Relaxed structures from a DFT study of dicobalt hexacarbonyl tert-butylacetylene adsorbed on Si0.5Ge0.5(100)-(2×1), with one H on each dimer atom

They can include metastable forms and reference structures, such as a clean host or a free molecule. Learned potentials proposed many of the starting structures, and made any amorphous part.

A slab (C12Co2Ge56H58O6Si56), relaxed in r2SCAN+rVV10 with the first 64 atoms held:
190
Lattice="15.6507 0 0 0 15.6507 0 0 0 35" pbc="T T F"
H 3.106 1.932 5.044
H 12.511 1.949 5.015
H 0.802 1.977 5.049
H 4.72 1.985 5.044
H 7.021 1.953 5.046
H 8.6 1.961 5.017
H 10.97 1.971 5.021
H 14.876 1.952 5.017
H 0.786 5.855 5
H 3.148 5.877 5.029
H 4.722 5.863 5.037
H 7.016 5.871 5.036
H 8.607 5.855 5.006
H 10.966 5.875 5.018
H 12.543 5.861 5.042
H 14.841 5.87 5.036
H 0.775 9.786 5.017
H 3.144 9.796 5.021
H 4.685 9.774 5.015
H 7.051 9.777 5.017
H 8.627 9.803 5.049
H 10.931 9.757 5.044
H 12.545 9.81 5.044
H 14.847 9.778 5.046
H 0.782 13.68 5.006
H 3.14 13.701 5.018
H 4.718 13.687 5.042
H 7.015 13.696 5.036
H 8.612 13.68 5
H 10.973 13.703 5.029
H 12.547 13.688 5.037
H 14.841 13.697 5.036
Si 1.956 1.956 5.959
Si 5.869 1.956 5.959
Ge 9.782 1.956 5.959
Ge 13.694 1.956 5.959
Ge 1.956 5.869 5.959
Si 5.869 5.869 5.959
Ge 9.782 5.869 5.959
Si 13.694 5.869 5.959
Ge 1.956 9.782 5.959
Ge 5.869 9.782 5.959
Si 9.782 9.782 5.959
Si 13.694 9.782 5.959
Ge 1.956 13.694 5.959
Si 5.869 13.694 5.959
Ge 9.782 13.694 5.959
Si 13.694 13.694 5.959
Ge 1.956 0 7.343
Si 5.869 0 7.343
Si 9.782 0 7.343
Si 13.694 0 7.343
Si 1.956 3.913 7.343
Ge 5.869 3.913 7.343
Ge 9.782 3.913 7.343
Ge 13.694 3.913 7.343
Si 1.956 7.825 7.343
Si 5.869 7.825 7.343
Ge 9.782 7.825 7.343
Si 13.694 7.825 7.343
Ge 1.956 11.738 7.343
Ge 5.869 11.738 7.343
Si 9.782 11.738 7.343
Ge 13.694 11.738 7.343
Ge 0.025 3.919 8.743
Si 11.74 3.938 8.715
Si 3.891 3.963 8.704
Ge 0 7.826 8.722
Si 3.914 7.769 8.676
Si 11.765 7.794 8.688
Ge 7.851 11.745 8.742
Si 3.915 11.765 8.716
Si 11.717 11.789 8.703
Si 3.939 15.619 8.69
Ge 7.825 15.649 8.721
Si 11.739 15.591 8.675
Ge 7.821 3.954 8.787
Ge 7.795 7.792 8.76
Ge 15.646 11.78 8.789
Ge 15.62 15.616 8.763
Ge 11.758 1.932 9.984
Ge 3.936 1.956 9.989
Ge 3.936 9.76 9.986
Ge 11.762 9.782 9.986
Si 7.802 1.957 10.058
Si 15.629 1.953 10.058
Si 3.94 5.874 10.136
Si 7.807 9.778 10.055
Si 15.631 9.785 10.063
Si 11.765 13.699 10.138
Si 7.795 5.881 10.229
Ge 11.755 5.874 10.17
Ge 15.639 5.877 10.223
Ge 3.932 13.7 10.174
Ge 7.813 13.701 10.225
Si 15.619 13.706 10.235
Ge 1.948 1.932 11.369
Si 5.876 1.933 11.358
Ge 9.771 1.95 11.364
Si 13.697 1.962 11.355
Ge 1.952 9.781 11.37
Si 5.879 9.793 11.353
Ge 9.776 9.752 11.366
Si 13.699 9.764 11.356
Ge 2.012 5.876 11.617
Si 5.848 5.897 11.578
Ge 9.759 5.904 11.64
Si 13.684 5.87 11.64
Ge 1.935 13.728 11.645
Si 5.861 13.694 11.647
Ge 9.837 13.694 11.618
Si 13.67 13.72 11.584
Si 13.707 0.12 12.824
Ge 5.847 3.815 12.847
Si 13.666 3.799 12.832
Si 5.89 7.948 12.814
Si 13.696 7.935 12.84
Si 5.853 11.622 12.841
Si 1.941 0.126 12.921
Si 5.871 0.11 12.851
Ge 9.777 0.105 12.947
Ge 1.977 3.801 12.935
Ge 9.803 3.809 12.932
Si 9.769 7.948 12.92
Ge 1.982 11.636 12.947
Ge 9.804 11.617 12.932
Ge 13.671 11.638 12.857
Ge 1.959 7.933 12.952
Ge 3.926 0.728 14.132
Si 7.772 0.702 14.118
Si 15.623 0.697 14.076
Ge 11.804 0.761 14.146
Ge 15.586 3.15 14.112
Si 3.939 3.173 14.136
Si 11.791 3.203 14.112
Si 7.8 8.52 14.075
Ge 11.756 8.543 14.129
Si 15.594 8.532 14.102
Ge 3.994 8.588 14.139
Si 3.977 11.031 14.122
Ge 7.773 10.974 14.127
Si 11.759 10.987 14.143
Ge 7.8 3.151 14.163
Ge 15.626 10.978 14.173
H 7.725 0.166 15.51
H 15.574 0.175 15.475
H 4.002 3.709 15.525
H 11.831 3.737 15.502
H 7.745 7.983 15.467
H 15.529 7.977 15.482
H 11.799 11.51 15.539
H 4.032 11.572 15.511
H 3.964 0.169 15.563
H 11.865 0.217 15.582
H 7.749 3.685 15.604
H 15.516 3.674 15.557
H 4.084 8.027 15.565
H 11.803 7.976 15.557
H 7.731 11.497 15.572
H 15.57 11.505 15.613
H 0.831 5.859 16.096
H 1.881 3.149 16.956
O 2.039 9.609 17.001
C 0.869 5.993 17.166
O 12.93 5.362 17.385
C 2.046 8.597 17.534
O 4.652 6.031 17.626
H 15.124 3.163 17.798
C 13.85 5.876 17.826
O 14.476 9.422 17.767
C 3.611 6.412 17.907
C 2.231 3.207 17.989
H 3.197 3.712 17.997
C 14.79 8.354 18.023
C 1.008 5.32 18.318
Co 2.024 7.007 18.346
H 2.378 2.19 18.36
Co 15.255 6.692 18.473
C 15.522 3.185 18.815
C 1.209 3.939 18.871
H 0.022 2.155 19.144
H 14.782 3.65 19.468
C 2.267 7.311 20.083
C 14.957 6.603 20.23
C 1.708 3.981 20.314
H 2.688 4.459 20.373
H 1.799 2.966 20.706
H 1.019 4.531 20.957
O 2.401 7.499 21.202
O 14.749 6.522 21.35

A slab (C12Co2Ge56H58O6Si56), relaxed in r2SCAN+rVV10 with the first 64 atoms held:
190
Lattice="15.6507 0 0 0 15.6507 0 0 0 35" pbc="T T F"
H 3.106 1.932 5.044
H 12.511 1.949 5.015
H 0.802 1.977 5.049
H 4.72 1.985 5.044
H 7.021 1.953 5.046
H 8.6 1.961 5.017
H 10.97 1.971 5.021
H 14.876 1.952 5.017
H 0.786 5.855 5
H 3.148 5.877 5.029
H 4.722 5.863 5.037
H 7.016 5.871 5.036
H 8.607 5.855 5.006
H 10.966 5.875 5.018
H 12.543 5.861 5.042
H 14.841 5.87 5.036
H 0.775 9.786 5.017
H 3.144 9.796 5.021
H 4.685 9.774 5.015
H 7.051 9.777 5.017
H 8.627 9.803 5.049
H 10.931 9.757 5.044
H 12.545 9.81 5.044
H 14.847 9.778 5.046
H 0.782 13.68 5.006
H 3.14 13.701 5.018
H 4.718 13.687 5.042
H 7.015 13.696 5.036
H 8.612 13.68 5
H 10.973 13.703 5.029
H 12.547 13.688 5.037
H 14.841 13.697 5.036
Si 1.956 1.956 5.959
Si 5.869 1.956 5.959
Ge 9.782 1.956 5.959
Ge 13.694 1.956 5.959
Ge 1.956 5.869 5.959
Si 5.869 5.869 5.959
Ge 9.782 5.869 5.959
Si 13.694 5.869 5.959
Ge 1.956 9.782 5.959
Ge 5.869 9.782 5.959
Si 9.782 9.782 5.959
Si 13.694 9.782 5.959
Ge 1.956 13.694 5.959
Si 5.869 13.694 5.959
Ge 9.782 13.694 5.959
Si 13.694 13.694 5.959
Ge 1.956 0 7.343
Si 5.869 0 7.343
Si 9.782 0 7.343
Si 13.694 0 7.343
Si 1.956 3.913 7.343
Ge 5.869 3.913 7.343
Ge 9.782 3.913 7.343
Ge 13.694 3.913 7.343
Si 1.956 7.825 7.343
Si 5.869 7.825 7.343
Ge 9.782 7.825 7.343
Si 13.694 7.825 7.343
Ge 1.956 11.738 7.343
Ge 5.869 11.738 7.343
Si 9.782 11.738 7.343
Ge 13.694 11.738 7.343
Ge 7.825 -0.001 8.723
Ge 0.025 3.918 8.741
Si 11.74 3.938 8.715
Si 3.893 3.964 8.703
Ge 0 7.826 8.72
Si 3.915 7.768 8.675
Si 11.765 7.795 8.688
Ge 7.85 11.744 8.744
Si 3.916 11.764 8.716
Si 11.716 11.791 8.704
Si 3.941 15.619 8.689
Si 11.739 15.593 8.676
Ge 7.82 3.955 8.788
Ge 7.794 7.792 8.762
Ge 15.646 11.782 8.787
Ge 15.62 15.616 8.761
Ge 11.759 1.933 9.987
Ge 3.941 1.955 9.986
Ge 3.937 9.759 9.987
Ge 11.76 9.783 9.985
Si 7.803 1.959 10.061
Si 15.629 1.952 10.056
Si 3.943 5.875 10.136
Si 7.803 9.777 10.059
Si 15.631 9.787 10.057
Si 11.765 13.7 10.14
Si 7.791 5.881 10.233
Ge 11.754 5.874 10.168
Ge 15.641 5.876 10.219
Ge 3.933 13.699 10.173
Ge 7.814 13.701 10.226
Si 15.617 13.707 10.233
Si 13.701 9.768 11.35
Ge 1.952 1.928 11.359
Si 5.876 1.936 11.363
Ge 9.773 1.952 11.366
Si 13.7 1.962 11.357
Ge 1.95 9.779 11.364
Si 5.875 9.79 11.361
Ge 9.774 9.754 11.366
Ge 2.014 5.874 11.612
Si 5.845 5.897 11.586
Ge 9.758 5.905 11.639
Si 13.687 5.869 11.634
Ge 1.934 13.729 11.64
Si 5.862 13.694 11.648
Ge 9.838 13.698 11.621
Si 13.671 13.724 11.586
Si 13.71 0.124 12.832
Si 13.676 3.801 12.831
Si 5.885 7.947 12.829
Si 13.697 7.937 12.825
Si 5.853 11.623 12.845
Si 1.941 0.127 12.913
Si 5.873 0.11 12.852
Ge 1.98 3.796 12.92
Ge 5.845 3.815 12.859
Ge 9.802 3.812 12.934
Ge 1.955 7.932 12.945
Si 9.765 7.948 12.919
Ge 1.979 11.635 12.937
Ge 9.803 11.618 12.933
Ge 13.669 11.64 12.855
Ge 9.781 0.109 12.951
Ge 3.924 0.722 14.127
Si 7.773 0.702 14.121
Si 15.63 0.698 14.079
Si 3.929 3.166 14.139
Si 11.796 3.209 14.106
Ge 15.6 3.152 14.109
Si 7.802 8.521 14.083
Ge 11.759 8.544 14.113
Si 15.59 8.527 14.095
Si 3.97 11.032 14.117
Ge 7.773 10.974 14.131
Si 11.759 10.986 14.14
Ge 11.806 0.766 14.155
Ge 7.803 3.151 14.172
Ge 3.979 8.587 14.151
Ge 15.625 10.974 14.165
H 7.727 0.164 15.513
H 15.595 0.161 15.47
H 3.96 3.692 15.536
H 15.561 3.704 15.543
H 11.849 3.764 15.489
H 7.754 7.984 15.475
H 11.835 7.968 15.533
H 15.522 7.974 15.475
H 11.802 11.502 15.54
H 4.012 11.573 15.508
H 3.959 0.159 15.556
H 11.86 0.227 15.592
H 7.76 3.686 15.612
H 4.033 8.04 15.587
H 7.733 11.5 15.575
H 15.579 11.497 15.609
H 13.736 5.523 16.093
H 1.051 6.06 16.577
C 13.756 5.534 17.173
O 13.993 1.849 17.325
H 0.813 3.709 17.535
C 1.149 6.454 17.591
H 0.769 7.477 17.603
O 14.11 9.293 17.584
C 13.656 2.827 17.814
H 2.211 6.485 17.848
O 10.263 7.166 17.753
C 13.713 8.283 17.948
O 10.24 3.91 18.007
C 11.357 7.006 18.04
C 11.352 4.074 18.213
C 14.592 5.55 18.222
C 0.962 4.144 18.525
Co 13.089 4.316 18.535
Co 13.063 6.759 18.511
C 0.398 5.571 18.598
H 2.035 4.169 18.727
H 0.487 3.497 19.264
C 0.599 6.119 20.011
H 0.275 7.159 20.076
C 13.325 3.982 20.272
H 1.656 6.073 20.279
C 13.093 7.013 20.274
H 0.038 5.538 20.744
O 13.503 3.756 21.377
O 13.107 7.163 21.406
